First-principles data

| Compound | Space group | System | Functional | Refractive index at 589 nm on HSE06's bands | Birefringence at 589 nm on HSE06's bands |
|---|---|---|---|---|---|
| TiGe2O6 | P42/mnm | wavelength: 589 | hybrid DFT (HSE06) | 2.11 | 0.137 |
| ScSbO4 | Cmmm, No. 65 | wavelength: 589 | hybrid DFT (HSE06) | 1.94 | 0.138 |